DFT results

Q: What does DFT (r2SCAN) give for Co on In's site in zinc-blende InP [F-43m] (charge -1, 3 unpaired electrons)?
A: The displacement of Co from the lattice site is 0.01 Å.

Q: What does B3LYP-D4/C-PCM give for the second transition state in the aqueous cleavage of the Si-O bond of SiF3-OSi(OH)3 (a cluster model of SiO2) by two HF (3 further explicit waters, etchant at 1 mol/L, its parts already together, associative path; at this point: Si-F forms and H transfer)?
A: The Si-O distance (bond to the leaving group) is 1.684 Å, the magnitude of the imaginary frequency is 71 cm-1, the Si-F distance (forming bond) is 2.222 Å and the angle between the forming bond and the bond to the leaving group is 82 degrees.